Formula  Space group  Case  Theory  Remark  Result
Al6 Ni3 Ru2  Immm  (123) surface, nonmagnetic calculation  DFT (LDA)  -  surface energy σ 2.12 J/m2
ullmannite-type PdSbS  P2$_1$3  (100) surface, sites: 1  RPA, on RPBE's structures  -  CO adsorption energy (RPA) -0.13 eV
Cu1 O3 Pt2  Ama2  -  DFT-r2SCAN  -  formation energy per atom -0.59 eV/atom
Al4 La1  I4/mmm  compare: mixture  BEEF-vdW against the same mixture relaxed again  -  formation energy from competing phases (BEEF-vdW) 13 meV/atom
Al3 Mg1 Zr12  Im$\bar{3}$m  -  DFT-r2SCAN  -  formation energy per atom -0.23 eV/atom
Al2 Ge2 Sr1  I4/mmm  (001) surface  DFT-r2SCAN  -  surface energy σ 0.51 J/m2
B1 Bi1 O3  P2$_1$3  -  DFT-r2SCAN  -  calculated density 6.54 g cm⁻³; E$_{hull}$ (compound itself excluded from the hull) 75 meV/atom; cohesive energy of the solid 5.31 eV/atom
PdSc4Ge3O14  R-3m  neutral O vacancy, O-rich  DFT-r2SCAN  -  E$_{form}$ 2.46 eV
Gd24Ga8O47  Pm  neutral Ga vacancy, Ga-rich  DFT-r2SCAN  -  E$_{form}$ 3.02 eV
Ag1 Al8 O48 Y23  Pm  -  G₀W₀@r²SCAN, before the exciton  -  calculated fundamental gap from G0W0 without electron–hole interaction 3.59 eV
Hf2 N5 Rb1 Sc2  R$\bar{3}$m  -  DFT-r2SCAN  -  cell volume per atom 13.2 Å³/atom
Br6 Cs1 In3  Pnnm  (001) surface  RPBE  relaxed again into space group P2_1/c, with a volume 32% larger than its try's  E$_{ads}$(H) from RPBE 1.08 eV
Ba2 O9 Sr1 Ti3  P$\bar{1}$  -  DFT-HSE06  -  magnetic moment 0.00 μB per atom
Ba2 O6 Sb1 Ta1  R3  -  DFT-HSE06  -  cell volume per atom 16.4 Å³/atom
Hf1 La4 N5  R$\bar{3}$m  (10$\bar{1}$4) surface  DFT-r2SCAN  -  vacuum work function 2.37 eV
Br2 Cl4 K1 Pb1 Rb1 Sn1  P2$_1$/m  -  r²SCAN+rVV10  -  cell volume per atom 29.9 Å³/atom